DFT results

monoclinic Bi8TeSe5 (P2/m) by GFN1-xTB (tight binding) -> bulk modulus B 75 GPa
rutile GeO2(101), thickness t = 7.3 Å by DFT (PBEsol) -> ⟨dNN⟩ 1.806 angstrom, film thickness measured between the outermost atomic centers 6.714 angstrom, separation of the closest pair of atoms 1.771 angstrom
tetragonal ScTiN2 (P4/mmm), lead-on-scandium substitution (PbSc), sublattice concentration 1/8 by DFT (PBEsol) -> substitution energy 8.87 eV
TiO2 (Pnma), (001) surface, 9.0 Å film by TPSS (remark: doubtful: it includes the strain energy of another functional's geometry) -> surface energy 0.68 J m⁻²; vs expt.: TiO2 (rutile, P42/mnm): mean surface energy = 2.2 J/m² (anhydrous surface)